First-principles data

1. α-cristobalite SiO2(101) surface with 4.9 single silanol groups per nm², band of the Si-O stretch of O bonded to Hf and Si (mixed with the Hf-O stretch of O bonded to Hf and Si; bend of OH bonded to Si; one mode per cell) at the reacting site after the step Si-O-H* + HfCl4 → Si-O-HfCl3* + HCl (earlier: SiCl4 binds at O-H and loses Cl as HCl, then H2O replaces the grafted group's Cl with OH, releasing HCl (three times)), lateral cell size 1.6 nm²: r2SCAN+rVV10 (remark: the product may have lower forms) mean bond length ⟨r⟩ of the stretching bonds 1.630 angstrom, longitudinal Cartesian force constant between the bonded atoms 21.8 eV/Å², relative weight of the specified vibration in the band 33 %
2. (0001) surface of β-Si3N4 bearing 6.0 NH2 and 6.0 NH per square nanometer, band of the N-H stretch of weakly hydrogen-bonded NH bonded to Hf and Si (one mode per cell) at the reacting site before the step N-Hf(NH2)(NMe2)2* + NH3 → N-Hf(NH2)2(NMe2)* + HNMe2 (earlier: Hf(NMe2)4 binds at N-H and loses NMe2 as HNMe2, then NH3 replaces the grafted group's NMe2 with NH2, releasing HNMe2), lateral cell size 1.5 nm²: DFT-PBEsol mean bond length ⟨r⟩ of the stretching bonds 1.024 angstrom